Simulation summary

missing oxygen atom in a low-density amorphous InGaZnO4 network of 5.24 g/cm³, realization no. 5 of the 168-atom cell, electron chemical potential at the CBM, atomic reference ½O2 by DD-PBE0 (remark: a learned potential made the glass; not checked against measurements) => formation energy E^f[X^q] of the lowest-energy site, q = 0 2.55 eV
amorphous SiO2 with 4.1 OH per nm², N,N-dimethylaniline adsorbed, 1.45 nm² cell by r²SCAN+rVV10 (remark: one patch of a glass that a learned potential made; the slab has a lower form) => adsorption-induced change in cell dipole moment, positive with the positive end outward -0.02 e Å, ZPVE contribution to the adsorption energy 0.04 eV, harmonic ΔS of adsorption at 250 °C and 1 bar -182 J/(mol K)